Formula & Space group & Theory & Average volume per atom [Å3/atom] \\
\hline
cubic EuGd$_2$O$_4$ & Fd-3m & r2SCAN meta-GGA & 17.1 \\
LaIrGa4 & Cmcm & r2SCAN meta-GGA & 19.2 \\
Rb2BaAs2O6 & C2/m & r2SCAN meta-GGA & 19.8 \\
triclinic Sr$_2$InReN$_4$ & P-1 & r2SCAN meta-GGA & 18.3 \\
rhombohedral USc$_3$Tl$_4$S$_8$ & R-3m & r2SCAN meta-GGA & 24.4 \\
orthorhombic Pd$_3$Ag$_2$Au$_3$ & Immm & r2SCAN meta-GGA & 16.4 \\
orthorhombic MgNiIn & Fddd & r2SCAN meta-GGA & 17.1 \\
monoclinic La$_8$PdGa$_2$ & C2/m & r2SCAN meta-GGA & 30.7 \\
monoclinic WTe$_3$ & P2$_1$/c & r²SCAN+rVV10 & 27.8 \\
K4Np3VTe8 & R-3m & r²SCAN+rVV10 & 34.9 \\
monoclinic La$_2$AlCrS$_6$ & P2$_1$/c & r2SCAN meta-GGA & 20.6 \\
tetragonal BaAuZn$_2$Ge & I4mm & r2SCAN meta-GGA & 22.0 \\